Pd3RhLa2P4 in P-4m2 | r2SCAN | bare conduction-electron plasma energy E_p 3.44 eV | minimum unscreened plasma energy over polarizations 2.42 eV | energy of the lowest-lying plasmon 16.45 eV | solar absorptance α_s (opaque) 47 % | visible light transmittance of a 10 nm film 31 % | bandwidth of hyperbolic dispersion 0.00 eV
C14H14CuN2O6 in P-1 | HSE06 | calculated E_g (direct) 3.86 eV
Ni2CoTeO6 in R3 | r²SCAN+U | modulus of rigidity (G) 76.5 GPa | Young's modulus 201 GPa | Poisson's ratio 0.31 | density 6.28 g/cm³ | bulk modulus under hydrostatic loading 175 GPa | universal anisotropy index (5G_V/G_R + K_V/K_R − 6) 0.09
hexagonal Tb(OH)3 in P63/m | r²SCAN shifted to the HSE06 gap | RI at 589 nm (polarization ⊥ c) 1.75 | refractive index along the c axis at 589 nm 1.77